N2H4 on a (2×2)-O overlayer at fcc hollows on Ir(111), θ_O = 1/4 ML, non-dissociative adsorption, θ = 0.98 nm⁻² by vdW-DF2 -> closest bonding distance of adsorbate N to surface Ir 2.23 angstrom